DFT results

When CsK2TiF6 in P2_1/c is calculated with r2SCAN+U, the energy of formation is -3.3 eV per atom.
When Pd2TeSe6 in P-31m is calculated with r2SCAN+rVV10, the nearest neighbours (Pd–Se) is 2.56 Å and the nearest neighbours (Te–Se) is 2.78 Å.